Within HISS, a stack of HfO2/SiO2 on Si(001) (model 2) (interface 2, the first interface of SiO2 with HfO2) (remark: one small model of the interface; the same calculation in HSE06 missed its lab check) is found to have a VBO, E$_{VBM}$(a-SiO$_2$) − E$_{VBM}$(a-HfO$_2$) of -0.62 eV and a conduction band step going from amorphous SiO$_2$ up to amorphous HfO$_2$ of -1.56 eV.